Calculated properties

crystal; case; method; Bader charge on the reacting Mo atom in the transition state [e]; Bader charge on the reacting Si atom in the transition state [e]; Bader charge on the reacting Cl atom in the transition state [e]
bare Mo(110); "reaction SiH2Cl* → SiH2* + Cl* (further dissociation; following SiH2Cl2 → SiH2Cl* + Cl*; the grafted Si is bonded to three Mo of the surface), 1.12 nm² cell"; r²SCAN+rVV10; 0.19; 1.35; -0.72